HSE12s gives half-Heusler ZrPdSn a theoretical smallest direct gap of 1.349 eV.
PBEsol gives FeMnPt3Ni4 (space group Imm2) a theoretical band gap of 0.00 eV.
RPA@r²SCAN gives NaSbTe2 (space group P4mm) a formation energy of -0.49 eV/atom.
HSE06 gives WTi5 (space group R32) (on the lattice of WAl5) a density of states within about 0.2 eV of the Fermi level of 0.839 states/eV per atom.